Calculated properties

FeSi22O44(PO4) [P1] / HSE06, on the structure from r2SCAN / electronic dielectric constant 2.39
NaBa8Cu3(AsO4)7(SO4) [P1] / HSE06, on the structure from r2SCAN+U / electronic dielectric constant 2.71